Calculated properties

According to transition-state theory on rev-vdW-DF2//r²SCAN+rVV10, RuO4 adsorbed on a full inhibitor layer of trimethoxy(propyl)silane (bound by Si(nPr)(OMe)3 + H* → SiC5H13O2* + CH4O; 2.8 per nm²), less one molecule per cell, on a-SiO₂ slab with 4.1 surface OH per nm² (1.45 nm² of surface per supercell) (remark: not checked against measurements; one patch of a glass that a learned potential made; the slab has a lower form; with estimated vibrations) has an activation energy of non-dissociative desorption at 250 °C (Arrhenius) of 0.43 eV, a common logarithm of k_des in s⁻¹ for the molecularly adsorbed species leaving intact at 150 °C of 10.2, a common logarithm of k_des in s⁻¹ for the molecularly adsorbed species leaving intact at 250 °C of 11.2 and a common logarithm of k_des in s⁻¹ for the molecularly adsorbed species leaving intact at 350 °C of 11.9.
According to rev-vdW-DF2, the reaction Co(EtCp)2* → Co(EtCp)* + (EtCp)* on Al/Co-terminated CoAl(110) (remark: this method puts whole depositions too far uphill) has a ΔrE for separately adsorbed species of -1.36 eV.
According to r²SCAN+rVV10, polar orthorhombic (Pca2_1) HfO₂, Zr on 75% of cation sites, dopants filling adjacent cation planes in turn, planes normal to the polar phase's c axis (Zr₂₄Hf₈O₆₄ cell at its equilibrium lattice parameters) has an average low-frequency dielectric constant at constant strain of 23.9, a low-frequency dielectric constant along [100], the long axis, at constant strain of 20.7, a static dielectric constant along b at fixed strain of 25.9 and a static dielectric constant parallel to the polarization axis c at constant strain of 25.1.
According to rev-vdW-DF2, adsorbed CH₂CHCCH on Mo(110) (remark: this method missed its lab check on binding energies) has a ΔG_ads (harmonic approximation, 200 °C, 10 Pa) of -3.48 eV, a ΔG_ads (harmonic approximation, 300 °C, 10 Pa) of -3.17 eV and a ΔG_ads (harmonic approximation, 400 °C, 10 Pa) of -2.87 eV.